First-principles data

At the r2SCAN level, a Sn dopant on a Mg site in MgO (q = 0) (remark: such values missed their lab check, which had only other elements; the frozen core may make Mg's shifts 10 to 20% too large) shows a Mg 2p ΔBE (initial state, defective minus perfect crystal, 9-atom average at 3.0 Å from the defect center) of 0.15 eV and a Mg 2p ΔBE (initial state, defective minus perfect crystal, 6-atom average at 4.3 Å from the defect center) of -0.23 eV.
At the r2SCAN+rVV10 level, an unsupported (100) nanosheet comprising 6 cationic layers of orthorhombic Pca21-ZrO2 (polar along c, peroxide formed by adding 2 O to each face of the 26 Å² cell) (remark: not checked against measurements; the k-mesh can miss a band edge) shows a mean ionization potential (IP) of the top and bottom surfaces of 7.94 eV, an electron affinity χ (two-surface average) of 4.57 eV and a calculated band gap (counting any surface states) of 3.37 eV.